r2SCAN+rVV10 run on SnPd₄Ca₂Si₃ (space group P-4m2), In_Sn, 1 out of 4 finished: DOS within ~0.4 eV of EF = 0.437 states/eV per atom
r²SCAN run on ZrNi4P2 (space group P42/mnm), (001) surface, 3.5 Å film finished: surface energy γ = 2.06 J m⁻²
MACE-MPA-0 (machine-learned potential) run on Ni₆TaHf (space group P-6m2), neutral Vac_Ni (site 2 of 2), 24-atom cell, chemical potentials of the pure elements finished: E_form = 1.73 eV
HSE03 run on SnFe₃, film with its surfaces parallel to the (10-10) planes, t ≈ 9 Å, outermost Sn atoms replaced with Ge finished: magnetic moment per atom = 2.06 μB per atom
PBEsol+DMFT run on L12 GaFe₃ finished: largest persistent d-electron local moment in the paramagnet = 1.782 Bohr magnetons, instantaneous d-shell moment (maximum over sites) = 2.325 Bohr magnetons
HISS run on Rb₂HOBr (space group P2₁/m), (100)-oriented surface, 13.1 Å thin film finished: electron affinity = 0.73 eV
GGA-PBEsol run on Ga₃V₅ (space group I-4m2) finished: lowest optical phonon frequency at Γ (imaginary shown as negative) = 116.3 cm⁻¹
PET-MAD-S 1.6 (machine-learned potential) run on La5Ni5Cu2 (space group C2/m), Sr substituting for La (11-fold site), 1 in 15 finished: substitution energy = 0.79 eV
GGA-PBEsol run on La2PdAgGe2 (space group P-6m2), neutral N interstitial, 24-atom cell finished: DOS within ~0.4 eV of EF = 0.575 states/eV per atom
PBEsol+DMFT run on CoFe₃B₂ (space group Fmm2) finished: largest persistent d-electron local moment in the paramagnet = 1.362 Bohr magnetons, instantaneous d-shell moment (maximum over sites) = 2.125 Bohr magnetons, quasi-particle mass in units of the bare band mass = 2.483
HSE12s run on CaYSe2 (space group P4/mmm), Na substituting for Ca, 1 in 8 finished: DOS within ~0.4 eV of EF = 0.244 states/eV per atom
AM05 run on Al₃In₃P₄Sb₂ (space group P1), neutral Oᵢ, 24-atom cell, chemical potentials of the pure elements (remark: doubtful: it includes the strain energy of another functional's geometry) finished: E_form = -1.58 eV
r²SCAN run on SnBa₂Te₃ (space group P-3m1), neutral Vac_Sn, 24-site supercell finished: mean outward NN displacement Δr around the defect = 0.067 angstrom, maximum host-atom displacement Δr_max = 0.148 angstrom
r²SCAN run on A15 PtTi₃, Pd_Pt, 1 out of 8 finished: DOS within ~0.4 eV of EF = 1.176 states/eV per atom
PET-MAD-S 1.6 (machine-learned potential) run on InTlKF₇ (space group Amm2) finished: V/N = 15.7 Å³/atom
PET-OMat-S (machine-learned potential) run on GaAl3As2Sb2 (space group R3m), neutral Al vacancy (site 3 of 3), 32-atom cell, from the pure elements finished: E_form = 2.36 eV
GGA-PBEsol run on Pd₃Fe (space group I4/mmm) finished: DOS within ~0.2 eV of EF = 0.739 states/eV per atom, mean magnitude of the group velocity on the Fermi surface = 3.117 10⁵ m/s, degree of spin polarisation around EF = -40.37 %, Hill-averaged shear modulus GH = 72.78 GPa, modulus of elasticity (Hill average) = 194.6 GPa, elastic tensor component C11 = 247.1 GPa
BLYP run on InPd₉Nb₂ (space group P4/mmm), Pt_Pd (site 4 of 4), 1 out of 18 finished: DOS within ~0.4 eV of EF = 0.815 states/eV per atom
SevenNet-0 (machine-learned potential) run on TaNb6Mo2 (space group C2/m), (100) surface, 19.5 Å film finished: surface energy γ = 2.72 J m⁻²
N12 run on Cu₃Si₂ (space group R-3m) finished: DOS within ~0.2 eV of EF = 0.262 states/eV per atom
PET-OMat-S (machine-learned potential) run on ZrInAgTe₃ (space group P2₁/m) finished: lowest optical phonon frequency at Γ (imaginary shown as negative) = 26.32 cm⁻¹
GGA-PBEsol run on Sn₂Pb₅Se₇ (space group C2/m), (010)-oriented surface, 13.4 Å thin film finished: E_vac − E_VBM = 4.35 eV
GGA-PBEsol run on PdCrAs (space group Pnma), (001)-oriented surface, 11.3 Å thin film finished: work function = 4.46 eV
r²SCAN run on W₂SeTe₃ (space group P-3m1), neutral W_Te (site 1 of 3), 48-atom cell, chemical potentials of the pure elements (remark: doubtful: it includes the strain energy of another functional's geometry) finished: E_form = 4.68 eV